Calculations on Ti5SnN6 [C2/m, No. 12] (ε_biax = +4.5% in the (001) plane, all other strains zero) with LDA yield a DOS within ~0.4 eV of EF of 0.533 states/eV per atom. Calculations on CdZnO2 [P3m1, No. 156] (in the unit cell of MgZnO2) with PBE (remark: doubtful: the gap is so narrow that the bands may be crossed or inverted) yield a calculated minimum direct band gap of 0.036 eV. Calculations on a sheet of TiSnS4 (both in-plane lattice constants changed by -2.4%) with PBE yield a DOS within ~0.2 eV of EF of 0.142 states/eV per atom, a strain energy of 12.30 meV per atom and a mean in-plane 2D stress (positive = tensile) of -2.195 N/m. Calculations on Ta2NbVO10 [Pmm2, No. 25] with PBEsol yield a min. optical phonon freq. at Γ (imag. as negative) of -524.4 cm^-1. Calculations on Mg2Cd2SeTe3 [Fmm2, No. 42] (ε_biax = +2.4% in the (001) plane, all other strains zero) with PBEsol yield a calculated minimum direct band gap of 1.186 eV. Calculations on Fe2CoNi [P4/mmm] (-1% biaxial strain in the (001) plane) with PBEsol yield a volume of 10.9 Å^3/atom. With r²SCAN, we obtain for AlSn [P-6m2, No. 187] (-4.5% [0001] uniaxial strain, lateral dimensions fixed) a DOS within ~0.2 eV of EF of 0.336 states/eV per atom and a σ_uniaxial (tensile > 0) of -7.987 GPa. Calculations on Nb2AsP [Imm2, No. 44] (+0.5% uniaxial strain parallel to [100]) with PBE yield a distance from arsenic to the furthest atom in its first coordination sphere of 2.631 Å and a mean ε_trans of -0.156 %. With PBE+D3(BJ), we obtain for Sn2GeSe6 [P-31m, No. 162] a min. optical phonon freq. at Γ (imag. as negative) of 48.94 cm^-1. With LDA, we obtain for Fe3IrPtNi [P4mm, No. 99] (remark: not the ground state) a net spin moment of 1.71 μ_B/atom. Calculations on Nb9Co4Ge [I4/mcm, No. 140] with PBE yield a net spin moment of 0.00 μ_B/atom. Calculations on ZrSi2C3 [P3m1] with PET-MAD-S 1.6 (machine-learned potential) yield a Hill-averaged shear modulus GH of 63.74 GPa, a Hill-averaged Young's modulus of 170.4 GPa, an elastic constant C11 of 344.8 GPa, an elastic constant C12 of 77.71 GPa, an elastic constant C13 of 84.43 GPa and an elastic constant C33 of 388.7 GPa. With HSE06, we obtain for InGaScAlO6 [Cm, No. 8] (pressurized to 7.5 GPa) a calculated minimum direct band gap of 4.735 eV. Calculations on LiNbSe3 [R-3c, No. 167] (pressurized to 16 GPa) with PBE yield a calculated band-gap energy of 0.00 eV. With r²SCAN, we obtain for SnSi2 [P6/mmm, No. 191] (remark: doubtful: it relaxed to a cell whose proportions differ from the given one's by over 8%) a DOS within ~0.2 eV of EF of 0.516 states/eV per atom, a mean Fermi speed of 10.41 10⁵ m/s and a relative energy E_rel (reference: Cm structure) of 432.4 meV per atom. Calculations on SnGeSiO6 [P2] with PBE yield a length of lattice vector a of 5.397 Å, a lattice parameter b of 6.035 Å, a c-axis length of 5.538 Å, a D_calc of 3.297 g/cm^3, an average nearest-neighbor distance ⟨dNN⟩ of 1.702 Å and a β (conventional cell) of 118.3 deg. With HSE06@PBE, we obtain for InGaPAs [P3m1] (-2% uniaxial strain along [0001]) a calculated band-gap energy of 0.79 eV. With r²SCAN, we obtain for TiCu [P-6m2, No. 187] (pressurized to 4.5 GPa) a DOS within ~0.2 eV of EF of 1.031 states/eV per atom and a mean Fermi speed of 3.055 10⁵ m/s. Calculations on CdSe [F-43m, No. 216] (in the unit cell of CdS) with PBEsol yield a Hill-averaged shear modulus GH of 8.41 GPa, a Hill-averaged Young's modulus of 24.49 GPa, an elastic constant C11 of 97.05 GPa, an elastic constant C12 of 89.92 GPa and an elastic constant C44 of 14.77 GPa. Experiment gives CdSe (F-43m) a Young's modulus of 53 GPa (film, on GaSb (211)B substrate, nanoindentation). Experiment gives unstrained CdSe (P63mc) a shear modulus of 15.3 GPa. With revPBE+D3(BJ), we obtain for In2AlN2Sb [P3m1, No. 156] (remark: doubtful) a DOS within ~0.2 eV of EF of 0.186 states/eV per atom. With MACE-MPA-0 (machine-learned potential), we obtain for VSbO5 [Amm2, No. 38] a min. optical phonon freq. at Γ (imag. as negative) of -440.0 cm^-1. With PBE, we obtain for MoCo2 [Fd-3m, No. 227] a volume of 12.1 Å^3/atom. Calculations on BiSbAs2O10 [P-1, No. 2] (ε_biax = +2% in the (100) plane, all other strains zero) with WC yield an electron band mass of 0.81 m_e. Calculations on BaNbMnBi2 [I-4m2, No. 119] with SevenNet-0 (machine-learned potential) yield a Hill-averaged shear modulus GH of 11.04 GPa, a Hill-averaged Young's modulus of 30.76 GPa, an elastic constant C11 of 53.52 GPa, an elastic constant C12 of 39.35 GPa, an elastic constant C13 of 45.40 GPa and an elastic constant C33 of 73.36 GPa.